{"compound": "TiTaGaC", "space_group": "P-3m1, trigonal", "system": "+3% biaxial strain in the (0001) plane", "method": "r2SCAN", "volume per atom [Å³ per atom]": 14}
{"compound": "SrPdP", "space_group": "I41md", "system": "-1.5% uniaxial strain along [100], other dimensions held", "method": "MACE-MPA-0 (machine-learned potential)", "remark": "without LO-TO splitting", "highest-frequency Γ mode without LO–TO splitting [1/cm]": 257}